Simulation summary

Crystal & Space group & Case & Method & Remark & Result \\
\hline
NbCl$_5$ on a (2×2)-O overlayer at hcp hollows on Ru(0001), θ_O = 1/4 ML & - & associative (non-dissociative) adsorption at 0.99 nm⁻² & vdW-DF2 & not checked against measurements & adsorption energy, defined as E(adsorbate/surface) − E(surface) − E(free adsorbate) -1.92 eV \\
loss of one H atom from adsorbed BH$_3$ to the Mo(110) surface, leaving BH$_2$* and H*, at a chlorine precoverage of 5.3 atoms per nm² & - & in-plane cell area 1.12 nm² & RPBE//rev-vdW-DF2 & not checked against measurements; the layer rearranges into a higher form than its reference, and a lower one may exist & ΔE$_r$ (each adsorbed species calculated separately) -0.31 eV \\
HfO$_2$($\bar{1}$11) (monoclinic, fluorinated surface, 18.3 F/nm²) & - & top Hf atom (originally bonded to already come out onto the surface, 6.3 Å from its site, and has 6 F) carrying 3 acac (the surface has 3 F fewer), rebuilt surface geometry, in-plane cell area 1.31 nm² & r²SCAN+rVV10 & crowded by its periodic images; the surface has many rebuilt forms, and lower ones may exist; the surface is metastable, as it has a lower form & Bader charge on Hf 2.83 e; total Bader charge of the ligands -1.81 e; Hf atom outward displacement -0.03 angstrom; shortest Hf–surface bond length 2.10 angstrom; number of surface bonds retained by the Hf atom 2 \\
gas-phase reaction GeH3(SMe) → GeH2 + MeSH & - & - & transition-state theory on ωB97M(2)//PBE0-D3(BJ) & not checked against measurements & log10 of the high-pressure-limit unimolecular rate constant k∞ in s⁻¹ at 200 °C -9.6; log10 of the high-pressure-limit unimolecular rate constant k∞ in s⁻¹ at 300 °C -5.5; log10 of the high-pressure-limit unimolecular rate constant k∞ in s⁻¹ at 400 °C -2.7 \\
tetragonal (P42/nmc) ZrO$_2$:Nd with Nd at a cation-site fraction of 12.5% and compensating V_O at an O-site fraction of 3.12% & - & no applied stress, one SQS realization with cell contents Zr$_{28}$Nd$_4$O$_{62}$ & r²SCAN+rVV10 & not checked against measurements & ε$_∞$ (mean) 5.00 \\
the aqueous cleavage of the Si-O bond of Si(OSi(OH)3)(OH)2-OSi(OH)3 (a cluster model of SiO2) by HF & - & 3 further explicit waters, etchant at 1 mol/L, associative path & ωB97M-V/SMD//B3LYP-D4 & this method missed its lab check & ΔG‡ at 25 °C (maximum rise in G from the reactants or any prior minimum) 49.5 kJ mol⁻¹; decadic logarithm of the Eyring–Polanyi rate per bond in s⁻¹ at 25 °C with etchant at 1 mol dm⁻³ 4.1; base-10 logarithm of the second-order rate constant per bond in L/(mol·s) from the Eyring equation at 25 °C and infinite dilution 4.1 \\
gas-phase dissociation dmbd → CH3C(CH2)C(CH)CH3 + H & - & parent molecule: 2,3-dimethyl-1,3-butadiene & PBE0-D3(BJ)//ωB97X-D3(BJ) & not checked against measurements & bond dissociation energy at 0 K 4.61 eV \\
the reaction Ti(N(CH3)2)2(Cp)* → Ti(N(CH3)2)(Cp)* + N(CH3)2* on Al-terminated Al3Ti(110) & - & - & harmonic transition-state theory on rev-vdW-DF2 & this method missed its lab check on barriers & log10 of the forward rate coefficient in s⁻¹ at 200 °C 7.8; log10 of the forward rate coefficient in s⁻¹ at 300 °C 8.8; log10 of the forward rate coefficient in s⁻¹ at 400 °C 9.5; log10 of the reverse rate constant in s⁻¹ at 300 °C, per site at unit coverages 3.6 \\
the gas-phase dissociation NiCl2(PH3) → NiCl2 + PH3 & - & - & CCSD(T)//ωB97X-D3(BJ) & not checked against measurements & bond dissociation energy at 0 K 0.80 eV \\
amorphous SiO$_2$ film surface with an areal OH density of 4.1/nm² & - & tetrakis(dimethylamido)hafnium adsorbed on a full inhibitor layer of butyltrihydroxysilane (bound by Si(nBu)(OH)3 + H* → SiC4H11O2* + H2O; 2.8 per nm²), less one molecule per cell,, A = 1.45 nm² per cell & rev-vdW-DF2//r²SCAN+rVV10 & not checked against measurements; a better pose may have been missed; one patch of a glass that a learned potential made; the slab has a lower form & E$_{ads}$ of the molecule (negative = bound) -0.93 eV \\
the (10-11) twin boundary in WC-type WC & - & - & RPBE & not checked against measurements & work of separation 5.17 J/m2 \\
clean (111) surface of copper & - & C atom (bonded to 3 H and C) of intact adsorbed acetic acid, surface coverage 1.14 nm⁻² & r²SCAN ΔSCF on r²SCAN+rVV10 geometries & the hole is probably overscreened in this small cell; a charge-transfer final state, so the main line may lie higher & C 1s XPS peak position on a Fermi-referenced binding-energy scale calibrated with one measured line 286.27 eV \\
GeH$_2$(GeH$_3$)-GeH$_3$ + H$_3$PO$_4$ reaction in water (Ge-Ge cleavage, Ge cluster model) & - & reactants plus 3 explicit H2O, etchant conc. 1 M, direct non-adduct route & ωB97M-V/C-PCM//B3LYP-D4 & this method missed its lab check; ωB97M-V's barriers for Ge and SiGe are far above those from measured etch rates & ΔG‡ at 25 °C (maximum rise in G from the reactants or any prior minimum) 182.2 kJ mol⁻¹; decadic logarithm of the Eyring–Polanyi rate per bond in s⁻¹ at 25 °C with etchant at 1 mol dm⁻³ -19.1 \\
Sb atom adsorbed on the surface of a freestanding 1T-HfS$_2$ monolayer & - & - & HSE06 & such sites, shapes and spins missed their lab check & vertical height of Sb above the outermost atomic layer of the monolayer, charge state +1 2.44 angstrom; Bader net charge on antimony in charge state +1 0.62 e; μ$_{spin}$, net, at charge 0 1 Bohr magnetons; nearest-neighbor distance of the Sb atom (to S) in the 0 charge state 2.44 angstrom; vertical height of Sb above the outermost atomic layer of the monolayer, charge state 0 1.89 angstrom; Bader net charge on antimony in charge state 0 0.33 e \\
homogeneous gas-phase silylation step SiH$_2$Cl$_2$ + Si$_2$Cl$_6$ → SiH$_2$ClSiCl$_3$ + SiCl$_4$ & - & - & PW6B95-D3(BJ)//ωB97X-D3(BJ) & not checked against measurements & enthalpy of reaction at 298 K 7.2 kJ mol⁻¹ \\
sinoite (Si$_2$N$_2$O) & - & pair made of a nitrogen-on-oxygen antisite defect and a vacancy on the oxygen sublattice, charge -1, Cs symmetry, local vibrational mode: the highest of 2, an asymmetric Si-N-Si stretch & r2SCAN & its lab check passed, but had no case like this; the structure may be metastable in r2SCAN & ω$_{harm}$ 1297 cm-1; harmonic vibrational frequency with the defect's ¹⁴N replaced by ¹⁵N 1264 cm-1 \\
gas-phase dissociative electron attachment e⁻ + iPrNH2 → NHiPr + H⁻ & - & parent molecule: isopropylamine & CCSD(T)//ωB97X-D3(BJ) & not checked against measurements & thermochemical threshold at 0 K 3.54 eV \\
product-complex minimum on the gas-phase potential energy surface for MoOF$_4$ + HOSiH$_2$OSiH$_2$OH → MoO(OSiH$_2$OSiH$_2$OH)F$_3$ + HF & - & singlet; second reactant: a molecular model of a pair of neighbouring silanols; surface modeled: silica & PW6B95-D3(BJ)//ωB97X-D3(BJ) & not checked against measurements & enthalpy minus the summed enthalpies of the isolated reactants, all at 298 K -82.6 kJ mol⁻¹ \\
pristine C54-TiSi$_2$(001) & - & reaction Hf(NMe2)4 → Hf(NMe2)3* + NMe2* (Hf(NMe2)4 = tetrakis(dimethylamido)hafnium) at a full inhibitor layer of bis(dimethylamino)dimethylsilane (bound by SiMe2(NMe2)2 → SiC4H12N* + C2H6N*; 1.3 per nm²), 1.57 nm² surface unit cell, gas-phase pressure of 10 Pa & transition-state theory on r²SCAN+rVV10 & not checked against measurements; the inhibitors move aside, over an unknown barrier; the slab has a lower form; with estimated vibrations & base-10 logarithm of the Arrhenius A factor for reaction from the adsorbed precursor state in s⁻¹ at 250 °C 8.1; log10 of the rate constant from the adsorbed state in s⁻¹ at 250 °C -22.0 \\
a-In–Ga–Zn–O with cation ratio In:Ga:Zn = 3:1:2 & - & O atom (bonded to 2 In and 1 Zn at 1.90 to 2.06 Å), pristine, quenched model 3 & HSE06 on r²SCAN geometries & such values missed their lab check; a learned potential made the glass & ¹⁷O quadrupolar coupling constant C_Q 6.17 MHz \\
amorphous HfO$_2$ film surface with an areal OH density of 6.7/nm² & - & tricarbonyl(trimethylenemethane)ruthenium adsorbed on a full inhibitor layer of butylphosphonic acid (bound by BuPO3H2 + OH* → PC4H10O3* + H2O; 3.3 per nm²), 1.19 nm² surface unit cell, gas-phase pressure of 10 Pa & transition-state theory on rev-vdW-DF2//r²SCAN+rVV10 & not checked against measurements; one patch of a glass that a learned potential made; with estimated vibrations & lg θ$_{eq}$ for molecular adsorption at 250 °C, with no reactions considered -9.4 \\
one Al atom on free-standing pristine monolayer 1T-HfSe2 & - & at the transition state for passing through & r²SCAN+rVV10 & the spin state depends on the k-mesh & Hirshfeld-partitioned spin magnetization on Al 0.01 Bohr magnetons; total spin moment of the cell 1 Bohr magnetons \\
Y in place of Al paired with O in place of N at the 180° domain wall on (10-10) in wurtzite AlN & - & the zigzag inversion boundary IDB*, charge +1, defect at (0.333, 0.667, 0) and (-0.333, 0.333, 0) of the non-polar parent's cell, one defect per 93 Å² of wall, wall moving held flat & PBEsol on r²SCAN+rVV10 geometries & not checked against measurements & total barrier to moving the same area of domain wall with no defect present 2.868 eV \\
ionizing collision of an electron with a free MnCl(CO)2 molecule producing Mn(CO)2 + Cl⁺ + 2e & - & - & B2GP-PLYP-D3(BJ)//ωB97X-D3(BJ) & not checked against measurements; spin-contaminated & thermochemical threshold at 0 K 16.75 eV \\
SiHN(CH$_3$)$_2$(ads) → N(CH$_3$)$_2$(ads) + SiH(ads) on Mo$_3$Si(110) with Si termination & - & - & harmonic transition-state theory on optB88-vdW//rev-vdW-DF2 & the same calculation in rev-vdW-DF2 missed its lab check on barriers & log10 of the forward rate coefficient in s⁻¹ at 200 °C 7.4; log10 of the forward rate coefficient in s⁻¹ at 300 °C 8.6; log10 of the forward rate coefficient in s⁻¹ at 400 °C 9.4; log10 of the reverse rate constant in s⁻¹ at 300 °C, per site at unit coverages 9.8 \\
La2O3 & P-3m1 & A-type structure, in tension along [0001], other stresses relaxed & r2SCAN & - & effective elastic modulus of the slowest sound wave at tensile strain ε = 15% 2.1 GPa \\
aq. HO$_2$⁻ oxidation of Si(SiH$_3$)$_2$(OH)-SiH$_3$ (Si-Si bond, Si cluster model) & - & no extra waters treated explicitly, 1 molar etchant, oxidation in multiple steps & B3LYP-D4/C-PCM & this method missed its lab check; with so few waters the separated reactants lie too high, so the etchant seems too reactive & increase in Gibbs energy at 25 °C across the pair of points setting the barrier in ωB97M-V 46.5 kJ mol⁻¹ \\
HF-mediated Ge–Si bond scission in the SiGe model cluster GeH(SiH$_3$)F-SiH$_3$ in water & - & 3 extra explicit H2O, [etchant] = 1 M, associative pathway & PBE0-D3(BJ)/SMD//B3LYP-D4 & this method missed its lab check & Gibbs free energy of the reactant complex relative to the separated reactants at 25 °C 25.8 kJ mol⁻¹; Gibbs free energy of the intermediate (adduct) relative to the separated reactants at 25 °C 40.2 kJ mol⁻¹; ΔG(separated reactants → TS2) for Ge–Si bond cleavage with transfer of hydrogen at 25 °C 154.2 kJ mol⁻¹; ΔG(separated reactants → product complex) at 25 °C 14.3 kJ mol⁻¹ \\
elementary step SiH$_3$Cl* + * → SiH$_3$* + Cl* on NbSi$_2$(10$\bar{1}$2) with Si termination & - & - & rev-vdW-DF2 & not checked against measurements & ΔE$_r$ (each adsorbed species calculated separately) -0.61 eV \\
alpha-Al$_2$O$_3$ & - & carbon-on-oxygen substitution, charge -2, atom: Al with 3 O at 1.79 to 1.85 Å and 1 C at 1.98 Å, part of the defect & HSE06 ΔSCF on r²SCAN geometries & such values missed their lab check, which had only other elements & Al 2p XPS chemical shift relative to the defect-free host -1.49 eV \\
amorphous In-Ga-Zn oxide (In:Ga:Zn = 1:3:2) & - & H atom (of a hydroxyl; nearest O at 0.997 and 1.62 Å; its O has Ga at 1.84 Å (which has 4 O), In at 2.17 Å (6 O)) at interstitial H (charge +1; as a hydroxyl; nearest metals Zn at 2.4 Å, Ga at 2.4 Å, In at 2.7 Å, Zn at 3.1 Å and In at 3.1 Å) & HSE06 on r²SCAN geometries & such values missed their lab check, which had only other elements; a learned potential made the glass & C_Q (e²qQ/h) of ²H 0.196 MHz; asymmetry η$_Q$ of the quadrupole coupling tensor 0.05 \\
2H-WSe2 (P63/mmc) with As on 2.08% of the Se sites (6.7×10²⁰ cm⁻³) & - & bulk layered crystal, periodic array of neutral dopants, at the undoped r2SCAN+rVV10 lattice, no spin-orbit coupling & LAK on r²SCAN+rVV10 geometries & the same calculation in HSE06 missed its lab check & calculated band gap change of the undoped host at the same hole concentration in a jellium background 0.001 eV \\